DFT results

Within DFT-r2SCAN, Pd3Ta4Te16 in C2/m (r2SCAN-relaxed structure, b < c < a) (remark: without dispersion, so weakly bound layers or chains may lie too far apart) is found to have a vF (Fermi-surface average) of 3.63 ×10⁵ m/s.